Formula & System & Functional & BE relative to the VBM [eV] \\
\hline
chalcopyrite As$_2$SnZn & Sn 3d5/2 core level & HSE06 & 482.80 \\